Computed values

Q: What does HSE06 hybrid DFT give for Rb2NiAuBr6 (space group I4/mmm)?
A: The calculated least direct gap is 1.03 eV.

Task: estimate the HSE06 hybrid DFT result for CuZrTiO5 (space group P212121).
Answer: calculated least direct gap 3.88 eV